Simulation summary

AsS3Sb(0 0 1) slab (Pnma), S-terminated, with AsS beneath | r2SCAN+rVV10 | outward shift δz of outer S atoms with respect to mid-slab 0.00 angstrom
Ta4MoC4 (I4/m), (101) surface, ending in Ta over C and Ta | DFT-r2SCAN | outward shift δz of outer Ta atoms with respect to mid-slab -0.19 angstrom
Y2IrAgC (P4/mmm), (001) surface, ending in half a plane of IrAg over Y2C | DFT-r2SCAN | outward shift δz of outer Ir atoms with respect to mid-slab -0.26 angstrom | outward shift δz of outer Ag atoms with respect to mid-slab -0.07 angstrom
C2NiSr(1 0 0) slab (Amm2), terminated by a half layer of Sr, with NiC2 beneath | DFT-r2SCAN | outward shift δz of outer Sr atoms with respect to mid-slab -0.26 angstrom
Ag2Yb(1 0 1) slab (I4/mmm), Ag-terminated, with Yb beneath | DFT-r2SCAN | outward shift δz of outer Ag atoms with respect to mid-slab -0.25 angstrom
Ba2MnS3(1 0 0) slab (Pnma), Ba-terminated, with S (out of MnS), Ba, S, Mn (out of MnS) and S beneath | r2SCAN+rVV10 | outward shift δz of outer Ba atoms with respect to mid-slab -0.21 angstrom
Ni8Pd (I4/mmm), (301) surface, ending in Ni8Pd over Ni8Pd | DFT-r2SCAN | outward shift δz of outer Ni atoms with respect to mid-slab -0.03 angstrom | outward shift δz of outer Pd atoms with respect to mid-slab 0.10 angstrom
UAl2 (Fd-3m), (100) surface, ending in half a plane of Al over U | DFT-r2SCAN | outward shift δz of outer Al atoms with respect to mid-slab -0.12 angstrom